detailed balance with unit sticking on rev-vdW-DF2 predicts that cyclopentadiene adsorbed on Rh(211) (remark: this method missed its lab check on binding energies) has a desorption rate constant at 200 °C, log10(k/s⁻¹) of -11.1, a desorption rate constant at 300 °C, log10(k/s⁻¹) of -6.1 and a desorption rate constant at 400 °C, log10(k/s⁻¹) of -2.6. detailed balance with unit sticking on r2SCAN+rVV10//rev-vdW-DF2 predicts that HI adsorbed on Al/Ni-terminated NiAl(110) (remark: the same calculation in rev-vdW-DF2 missed its lab check on binding energies; some starts fell apart, so it may be short-lived) has a desorption rate constant at 200 °C, log10(k/s⁻¹) of 10.1, a desorption rate constant at 300 °C, log10(k/s⁻¹) of 10.7 and a desorption rate constant at 400 °C, log10(k/s⁻¹) of 11.1. detailed balance with unit sticking on r2SCAN+rVV10//rev-vdW-DF2 predicts that CH3C(O)NCH2 adsorbed on Ru(10-15) (remark: the same calculation in rev-vdW-DF2 missed its lab check on binding energies) has a desorption rate constant at 200 °C, log10(k/s⁻¹) of -19.2, a desorption rate constant at 300 °C, log10(k/s⁻¹) of -12.6 and a desorption rate constant at 400 °C, log10(k/s⁻¹) of -8.1. detailed balance with unit sticking on r2SCAN+rVV10//rev-vdW-DF2 predicts that CH3Cl on Ir(111) (remark: the same calculation in rev-vdW-DF2 missed its lab check on binding energies) has a desorption rate constant at 200 °C, log10(k/s⁻¹) of 7.9, a desorption rate constant at 300 °C, log10(k/s⁻¹) of 9.1 and a desorption rate constant at 400 °C, log10(k/s⁻¹) of 10.0. detailed balance with unit sticking on rev-vdW-DF2 gives N2 on W(110) (remark: this method missed its lab check on binding energies) a desorption rate constant at 200 °C, log10(k/s⁻¹) of -1.6, a desorption rate constant at 300 °C, log10(k/s⁻¹) of 1.5 and a desorption rate constant at 400 °C, log10(k/s⁻¹) of 3.6. detailed balance with unit sticking on rev-vdW-DF2 gives HF adsorbed on C54-TiSi2(111) with Si termination (remark: this method missed its lab check on binding energies) a desorption rate constant at 200 °C, log10(k/s⁻¹) of 11.9, a desorption rate constant at 300 °C, log10(k/s⁻¹) of 12.1 and a desorption rate constant at 400 °C, log10(k/s⁻¹) of 12.3. detailed balance with unit sticking on optB88-vdW//rev-vdW-DF2 gives adsorbed CH3NH2 on the Si-terminated (011) facet of PtSi (axes chosen so that b < a < c) (remark: the same calculation in rev-vdW-DF2 missed its lab check on binding energies) a desorption rate constant at 200 °C, log10(k/s⁻¹) of 1.9, a desorption rate constant at 300 °C, log10(k/s⁻¹) of 4.4 and a desorption rate constant at 400 °C, log10(k/s⁻¹) of 6.2. detailed balance with unit sticking on RPBE//rev-vdW-DF2 predicts that MoO2Cl on Mo(111) (remark: the same calculation in rev-vdW-DF2 missed its lab check on binding energies) has a desorption rate constant at 200 °C, log10(k/s⁻¹) of -36.8, a desorption rate constant at 300 °C, log10(k/s⁻¹) of -27.0 and a desorption rate constant at 400 °C, log10(k/s⁻¹) of -20.2.